{"compound": "TiRh3", "space_group": "R-3m", "method": "GGA-PBEsol", "mean density of states in a window of roughly ±0.4 eV centred on EF [states/eV per atom]": 0.890}
{"compound": "GaB3As3Bi", "space_group": "P3m1, #156", "method": "r²SCAN", "heat of formation [eV atom⁻¹]": 0.2}
{"compound": "SrLaPt2Zn2", "space_group": "P-3m1, #164", "method": "r²SCAN", "lowest optical phonon frequency at Γ (imaginary shown as negative) [cm^-1]": 54.80}
{"compound": "Zr6CuIn", "space_group": "Pm-3, #200", "method": "SCAN+rVV10", "heat of formation [eV atom⁻¹]": -0.2}
{"compound": "Zr2PbGeS6Se2", "space_group": "Cm", "system": "+0.5% biaxial strain in the (100) plane", "method": "r²SCAN+D3(BJ)", "maximum first-shell Zr–neighbour separation r_max [Å]": 2.872, "strain component in the direction normal to (100) [%]": -0.523}
{"compound": "Hf2Cr3Mn", "space_group": "R-3m, #166", "method": "r²SCAN+rVV10", "volume per atom [A^3/atom]": 14}
{"compound": "YNbSe4", "space_group": "C2/c, #15", "system": "-2% equibiaxial strain in (010)", "method": "PET-MAD-S 1.6 (machine-learned potential)", "lowest optical phonon frequency at Γ (imaginary shown as negative) [cm^-1]": 56.78}
{"compound": "Rb2CaCl2I2", "space_group": "I4/mmm, #139", "method": "r²SCAN", "volume per atom [A^3/atom]": 38}